First-principles data

formula; space group; system; theory; total magnetic moment per atom [μB per atom]
TiO3; P6322; using the IrO3 cell parameters; PBEsol; 0.50
VMoSSe3; P3m1; on the lattice of TaMoSSe3; PBEsol; 0.15